| Compound | Space group | System | Theory | Formation energy E_f [eV] |
|---|---|---|---|---|
| K2Cd3Te4 | #6 | neutral vacancy on the Cd sublattice, Cd-rich limit | r2SCAN+rVV10 | 1.79 |
| Ni5PtZn2 | I4/mmm | neutral Zn vacancy, Zn-rich | r2SCAN | 2.28 |
| Ta33Ni7Si8 | #97 | neutral vacancy on the Ta sublattice, Ta-rich limit | r2SCAN | 0.42 |
| Si12C11 | #21 | neutral vacancy on the Si sublattice, Si-rich limit | r2SCAN | 5.24 |
| Mn2GaO6 | #136 | neutral vacancy on the O sublattice, O-rich limit | r2SCAN | 0.38 |
| K3Sr5Ge4Ta4O24 | #123 | neutral vacancy on the O sublattice, O-rich limit | r2SCAN | 3.64 |
| Ca2AuSi3 | #191 | neutral vacancy on the Ca sublattice, Ca-rich limit | r2SCAN | 3.16 |
| LiSr2BiTe | #194 | neutral vacancy on the Te sublattice, Te-rich limit | r2SCAN+rVV10 | 4.62 |